First-principles data

compound  space group  system  method  remark  result
rhombohedral MgAg4Al2  R-3m  Sn_Mg, substituted fraction x = 1/4  PET-OMAD-S (machine-learned potential)  -  substitution energy 1.19 eV
cubic Mo3Al2C  P4_132  Fe_Mo, substituted fraction x = 1/12  OFR2  doubtful: it includes the strain energy of another functional's geometry  substitution energy 0.32 eV
MoBr4  C2/m  -  r2SCAN+rVV10  -  cell volume per atom 27.2 Å³ per atom
Ir4Bi3SbSe4  R3  -  BLYP  doubtful: it includes the strain energy of another functional's geometry  ΔH_mix relative to IrBiSe (P213) and IrSbSe (P213) 3.955 meV per atom
rock-salt ZrC  -  Sb_Zr, substituted fraction x = 1/16  DFT-PBEsol  -  density of electronic states g(E) within roughly 0.4 eV on either side of the Fermi level 0.201 states/eV per atom
Sc2Se3  P-3m1  -  rev-vdW-DF2  -  enthalpy of formation -1.69 eV atom⁻¹
tetragonal ZrAgSn2  P4/mmm  -  DFT-HSE06  -  density of electronic states g(E) within roughly 0.4 eV on either side of the Fermi level 0.419 states/eV per atom
G-phase MnAl12  -  Cr_Mn, substituted fraction x = 1/4  DFT-HSE06  doubtful: it includes the strain energy of another functional's geometry  substitution energy -0.51 eV